Computed values

DFT (r2SCAN) run on Ag1 In4 Ta5 (P4/mmm, #123), at 4 GPa finished: cell parameter a = 2.898 angstrom, unit-cell parameter c = 22.02 angstrom, ρ_calc = 13.22 g/cm3, ⟨dNN⟩ = 2.898 angstrom, smallest first-neighbour distance of silver = 2.898 angstrom, maximum distance from Ag to its first-shell neighbors = 2.907 angstrom
AM05+SOC run on Fe1 Ni1 Pd1 (I4mm, #107) (remark: doubtful: it includes the strain energy of another functional's geometry) finished: ΔE relative to C2/m = 4.73 meV per atom